Computed values

formula & case & theory & remark & result \\
\hline
gaseous ZrCl3(OCH2CF3) & name: trichloro(2,2,2-trifluoroethoxo)zirconium & ωB97X-D3(BJ) & - & centre-to-ligand Zr–Cl distance 2.326 angstrom; distance between the zirconium and oxygen atoms 1.888 angstrom; Cl–Zr–Cl angle 110 °; narrowest Cl–Zr–O angle 108 °; widest Cl–Zr–O angle 109 ° \\
gaseous ZrClBr⁺ & doublet, cation of: bromochlorozirconium & ωB97X-D3(BJ) & - & distance between the zirconium and chlorine atoms 2.249 angstrom; distance between the zirconium and bromine atoms 2.390 angstrom; ∠Br–Zr–Cl 112 ° \\
gaseous ZrCl⁻ & triplet, anion of: zirconium monochloride & ωB97X-D3(BJ) & - & distance between the zirconium and chlorine atoms 2.450 angstrom \\
gaseous ZrCl3(NHMe)⁺ & doublet, cation of: trichloro(methylamido)zirconium & ωB97X-D3(BJ) & - & centre-to-ligand Zr–Cl distance 2.280 angstrom; distance between the zirconium and nitrogen atoms 2.230 angstrom; smallest Cl–Zr–Cl bond angle 114 °; maximum Cl–Zr–Cl valence angle 116 °; narrowest Cl–Zr–N angle 101 °; widest Cl–Zr–N angle 105 ° \\
reaction of ZrCl$_4$ with Si$_2$H$_6$ to form Zr(SiH$_3$)Cl$_3$ and SiH$_3$Cl in the gas phase & - & ωB97X-D3(BJ) & - & length of the first reactant's zirconium–chlorine bond undergoing reaction 2.31 angstrom; first-reactant Mayer bond order for the Zr–Cl bond that undergoes reaction 1.12; Zr partial charge in the first reactant (Hirshfeld scheme) 0.63 e; Si–Si distance of the second reactant's reacting bond 2.33 angstrom; Mayer bond order for the Si-Si bond of the second reactant that undergoes reaction 0.95; partial atomic charge (Hirshfeld) on the reacting silicon of the second reactant 0.2 e \\
gas-phase ligand-exchange reaction ZrCl$_4$ + SiH$_2$Cl$_2$ → ZrHCl$_3$ + SiHCl$_3$ & - & ωB97X-D3(BJ) & - & length of the first reactant's zirconium–chlorine bond undergoing reaction 2.31 angstrom; first-reactant Mayer bond order for the Zr–Cl bond that undergoes reaction 1.12; Zr partial charge in the first reactant (Hirshfeld scheme) 0.63 e; R_Si–H (reacting bond in reactant 2) 1.47 angstrom; Mayer bond order (MBO) of the reactive Si–H bond in the second reactant 0.94; charge on the silicon centre in the second reactant by Hirshfeld partitioning 0.35 e \\
gaseous ZrCl4 & - & PBE0-D3(BJ) & - & coordination bond length Zr-Cl, central atom to ligand 2.316 angstrom; intrinsic atomic orbital charge on the central Zr 1.26 e; Bader partial charge on the Zr centre 2.37 e \\
gaseous ZrCl2Br & name: bromodichlorozirconium & ωB97X-D3(BJ) & - & centre-to-ligand Zr–Cl distance 2.328 angstrom; distance between the zirconium and bromine atoms 2.474 angstrom; ∠Br–Zr–Cl 120 °; Cl–Zr–Cl angle 120 ° \\
gaseous ZrCl(OMe)⁺ & doublet, cation of: chloro(methoxo)zirconium & ωB97X-D3(BJ) & - & distance between the zirconium and chlorine atoms 2.273 angstrom; distance between the zirconium and oxygen atoms 1.825 angstrom; ∠Cl–Zr–O 110 ° \\
gaseous ZrCl2(NMe2)⁻ & singlet, anion of: dichloro(dimethylamido)zirconium & ωB97X-D3(BJ) & - & centre-to-ligand Zr–Cl distance 2.414 angstrom; distance between the zirconium and nitrogen atoms 2.036 angstrom; Cl–Zr–Cl angle 132 °; ∠Cl–Zr–N 114 ° \\
gaseous ZrCl2(OiPr)⁺ & singlet, cation of: dichloro(isopropoxo)zirconium & ωB97X-D3(BJ) & - & centre-to-ligand Zr–Cl distance 2.280 angstrom; distance between the zirconium and oxygen atoms 1.817 angstrom; Cl–Zr–Cl angle 112 °; ∠Cl–Zr–O 109 ° \\
gaseous ZrCl(OMe)2⁺ & singlet, cation of: chlorodimethoxozirconium & ωB97X-D3(BJ) & - & distance between the zirconium and chlorine atoms 2.303 angstrom; centre-to-ligand Zr–O distance 1.849 angstrom; ∠Cl–Zr–O 111 °; O–Zr–O angle 111 ° \\
gaseous ZrCl2(NH2)⁺ & singlet, cation of: amidodichlorozirconium & ωB97X-D3(BJ) & - & centre-to-ligand Zr–Cl distance 2.272 angstrom; distance between the zirconium and nitrogen atoms 1.947 angstrom; Cl–Zr–Cl angle 118 °; ∠Cl–Zr–N 110 ° \\
gas-phase reaction between ZrCl$_4$ and SiH$_2$ yielding the insertion product Zr(SiH$_2$Cl)Cl$_3$ & - & ωB97X-D3(BJ) & the bond is only partly broken in the product & zirconium–chlorine distance across the broken bond in the product 2.65 angstrom; Zr–Cl Mayer bond order in the product (broken bond) 0.43; newly formed Zr–Si bond distance in the product 2.64 angstrom; Mayer bond index for the Zr-Si bond formed in the product 0.81; newly formed Si–Cl bond distance in the product 2.18 angstrom; Mayer bond index for the Si-Cl bond formed in the product 0.85 \\
gaseous ZrCl3(NH2)⁻ & doublet, anion of: amidotrichlorozirconium & ωB97X-D3(BJ) & - & centre-to-ligand Zr–Cl distance 2.448 angstrom; distance between the zirconium and nitrogen atoms 2.065 angstrom; smallest Cl–Zr–Cl bond angle 103 °; maximum Cl–Zr–Cl valence angle 126 °; narrowest Cl–Zr–N angle 101 °; widest Cl–Zr–N angle 124 ° \\
gaseous ZrCl & name: zirconium monochloride & ωB97X-D3(BJ) & a ground state's spin is unsure & distance between the zirconium and chlorine atoms 2.359 angstrom \\
gaseous ZrClBr3⁻ & doublet, anion of: tribromochlorozirconium & ωB97X-D3(BJ) & - & distance between the zirconium and chlorine atoms 2.408 angstrom; centre-to-ligand Zr–Br distance 2.565 angstrom; smallest Br–Zr–Br bond angle 102 °; maximum Br–Zr–Br valence angle 125 °; narrowest Br–Zr–Cl angle 102 °; widest Br–Zr–Cl angle 126 ° \\
gas-phase reaction between ZrCl$_4$ and SiF$_2$ yielding the insertion product Zr(SiClF$_2$)Cl$_3$ & - & ωB97X-D3(BJ) & - & length of the first reactant's zirconium–chlorine bond undergoing reaction 2.31 angstrom; first-reactant Mayer bond order for the Zr–Cl bond that undergoes reaction 1.12; Zr partial charge in the first reactant (Hirshfeld scheme) 0.63 e \\
the gas-phase ligand exchange ZrF4 + AlCl3 → ZrClF3 + AlCl2F & - & ωB97X-D3(BJ) & - & r_Zr–Cl (new bond in product 1) 2.34 angstrom; Mayer bond order between the newly bonded Zr and Cl atoms in the first product 1.04; Hirshfeld atomic charge of zirconium in product 1 0.96 e; interatomic distance R(Al-F) of the newly created bond in the second product 1.64 angstrom; MBO(Al–F) for the new bond in the second product 1.15; q$_{Hirshfeld}$(Al) in product 2 0.64 e \\
gaseous ZrCl4⁻ & doublet, anion of: zirconium tetrachloride & ωB97X-D3(BJ) & - & centre-to-ligand Zr–Cl distance 2.422 angstrom; smallest Cl–Zr–Cl bond angle 100 °; maximum Cl–Zr–Cl valence angle 130 ° \\
gaseous ZrCl2(NMe2)2⁻ & doublet, anion of: dichlorobis(dimethylamido)zirconium & ωB97X-D3(BJ) & - & centre-to-ligand Zr–Cl distance 2.492 angstrom; centre-to-ligand Zr–N distance 2.062 angstrom; Cl–Zr–Cl angle 132 °; ∠Cl–Zr–N 100 °; N–Zr–N angle 128 ° \\
gaseous ZrCl(OH)2⁺ & singlet, cation of: chlorodihydroxozirconium & ωB97X-D3(BJ) & - & distance between the zirconium and chlorine atoms 2.286 angstrom; centre-to-ligand Zr–O distance 1.858 angstrom; ∠Cl–Zr–O 112 °; O–Zr–O angle 113 ° \\